First-principles data

## NH4SbF6 in C2/c
r²SCAN+rVV10 results
n-type DOS effective mass: 0.80 m_e
Nc at room temperature: 1.8e+19 cm⁻³
energy offset of the second conduction band from the first: 0.70 eV
hole mass: 29 m_e
mdh*: 29 m_e
effective valence band density of states (300 K): 3.9e+21 cm⁻³